compound & theory & result \\
\hline
Se migration along the Si⁰-Si²⁺-O path at the Si(001)/SiO$_{2}$ interface under -1.5% strain (model B, entry 55, Si-Si bond length 2.36 Å, Si-O-Si bond angle 153°) & HSE06 (VASP, on a learned potential's structure, mesh: 2) & migration energy barrier 2.36 eV \\
substitutional Ga on Ge site 5 of plane 3, with 2 Ge and 2 Si nearest neighbors, in wide sample 7 of an amorphous Ti$_{0.50}$(Si,Ge)0.50 contact to Si$_{0.5}$Ge$_{0.5}$ & r2SCAN (VASP, relaxed) & segregation energy E$_{seg}$ from the bulk -0.2 eV; change in electron Schottky barrier height 0.199 eV; change in volume relative to the undoped structure -1.27 Å³ \\
Ru (21$\bar{3}$0) GB decorated with C on the dilated substitutional site & r2SCAN (CP2K, on a learned potential's structure, mesh ang: 28, transmission mesh ang: 130) & grain boundary specific resistivity 0.982 fΩ m² \\
Si hopping along Si⁰-Si²⁺-O at a Si(001)/SiO2 interface, model A (entry 47: Si-Si 2.36 Å, Si-O-Si 147°) & r2SCAN (VASP, relaxed, arrangements: 3, force limit: 0.015) & E$_{final}$ − E$_{initial}$ for the jump -1.42 eV \\
substitutional C on Ge site 5 of plane 3, with 2 Ge and 2 Si nearest neighbors, in wide sample 9 of an amorphous Ti$_{0.50}$(Si,Ge)0.50 contact to Si$_{0.5}$Ge$_{0.5}$ & HSE06 + spin-orbit coupling & segregation energy E$_{seg}$ from the bulk -0.23 eV; change in electron Schottky barrier height -0.035 eV \\
P-doped Ir Σ27(115) grain boundary (interstitial site 1) & r2SCAN & segregation energy per defect -2.92 eV; grain boundary energy 0.45 J m⁻²; grain-boundary free volume 0.638 Å \\
Ge hopping along O-Si⁴⁺-O at a Si(001)/SiO2 interface, model A (around 17: Si-O-Si 142° and 165°) at -0.2% strain & HSE06 (VASP, on relaxed structures, hybrid on mesh: True, spin orbit: False) & migration energy barrier 0.85 eV \\
Sb-doped a-Ti$_{0.50}$Si$_{0.50}$/Si contact (sample 4, dopant on Si site 1 in the film, coordination 1 Ti + 3 Si) & HSE06 (VASP, unrelaxed, k points: 2, spin orbit: False) & segregation energy E$_{seg}$ from the bulk -0.77 eV; change in electron Schottky barrier height -0.127 eV \\
Sb hopping along Si⁰-Si²⁺-O at a Si(110)/SiO2 interface, model C (entry 46: Si-Si 2.36 Å, Si-O-Si 141°) & PET-MAD (a learned potential, repeats: 2x2x1) & migration energy barrier 0.33 eV \\
a-Ni$_{0.50}$Ge$_{0.50}$/Ge interface model 3 with P_Ge in plane 3 (site 1, 4 Ge in the first shell) & r2SCAN & change in volume relative to the undoped structure -1.62 Å³; residual energy after dopant removal 0.00014 eV; magnitude of the residual volume change after removing the dopant 0.37 Å³ \\
molecular H$_{3}$Si-OCF$_{3}$ & ωB97M-V (PySCF) & energy required to break the Si-O bond 5.344 eV \\
Se for Ge in plane 5 (site 3, with 1 Ge and 3 Si as neighbours) at a contact of amorphous Ti0.50(Si,Ge)0.50 on Si0.5Ge0.5, sample 4 & r2SCAN (VASP, relaxed) & segregation energy E$_{seg}$ from the bulk -0.33 eV; change in electron Schottky barrier height -0.547 eV; change in volume relative to the undoped structure 11.5 Å³ \\
B substituting for Si in atomic layer 1 of the interface between amorphous Ti$_{0.50}$Si$_{0.50}$ and Si (site 3, coordinated by 4 Ti and 2 Si, sample 14) & a tunnelling model on HSE06 + spin-orbit coupling & log₁₀(ρ$_{c}$ in Ω·cm²) -8.57 \\